Calculated properties

Crystal  Symmetry  Case  Functional  Remark  Result
CdSrCs$_{2}$Cl$_{6}$  Fm$\bar{3}$m  +1.6% biaxial strain in the (110) plane, other dimensions held  HSE06  -  theoretical smallest direct gap 5.379 eV; energy relative to the unstrained cell 3.072 meV/atom; mean in-plane stress, positive in tension 0.893 GPa
SnCdS2  Pm  on the lattice of SnGeS2  HSE06  -  theoretical smallest direct gap 1.297 eV
AuSc$_{3}$  Pm$\bar{3}$n  -  r2SCAN+SOC  -  formation energy -0.42 eV per atom
InTa$_{4}$GeN$_{2}$  P$\bar{6}$m2  -  optB86b-vdW  -  density of states within about 0.2 eV of the Fermi level 0.426 states/eV per atom
WTa$_{2}$O$_{8}$  Cm  +0.75% biaxial strain in the (001) plane  r2SCAN  -  energy relative to the unstrained cell 2.530 meV/atom; mean in-plane stress, positive in tension 3.829 GPa
NiCoFe$_{3}$  Cmcm  -  r2SCAN  -  bulk modulus 192 GPa
ScPt2Zn3  P6/mmm  -  HSE06  without LO-TO splitting  highest zone-center phonon 291 cm⁻¹
TiNb2Ru3  P4/mmm  -  PBEsol  -  bulk modulus 248 GPa